## YTh3Cr8Al6C6 [Cm]
DFT (r2SCAN) results
volume: 14.7 Å³ per atom

## MgZnBe4N4 [P2/m]
hybrid DFT (HSE06) results
calculated electronic band gap: 4.94 eV